Formula	Symmetry	Case	Functional	Remark	Result
bixbyite In2O3	Ia-3	(Zn_In–H_i) defect complex, charge 0, on the In site with 6 O at 2.13 to 2.23 Å, atom: In with 6 O at 2.12 to 2.50 Å, 3.4 Å from the defect	r²SCAN	-	Bader charge of In (ground state) 1.94 e; change in the Bader charge of In (from the perfect crystal) 0.00 e
OH-terminated anatase TiO2(001) (4.7 terminal OH nm⁻²)	-	In atom (in C2H6In; bonded to 2 C, and to 2 O of the surface) of the adsorbed product of the step O-H* + InMe3 → O-InMe2* + CH4, surface coverage 0.78 nm⁻²	r2SCAN on r2SCAN+rVV10 geometries	the real surface's full reconstruction is left out; the product may have lower forms	Bader charge of In (ground state) 1.39 e; Bader charge of In (with the core hole, counting its charge) 1.81 e; adsorbate's gain of Bader electrons with the core hole (which overstates the charge transfer) 0.21
an extra In atom in amorphous SiOCN with 11% H	-	charge +3, mean over cells' lowest sites	r²SCAN	the glass is a bond-switching model	Bader charge of In 1.74 e; net spin moment 0 μB
ZnTe	F-43m	In substituting for Zn at the (111) coherent twin boundary, rotational twin, charge state +1	r²SCAN	-	Bader charge of In (on the site nearest the fault plane) 0.84 e; distance from In to its nearest atom (on the site nearest the fault plane) 2.8 Å; Bader charge of In (far from the fault) 0.84 e; distance from In to its nearest atom (far from the fault) 2.797 Å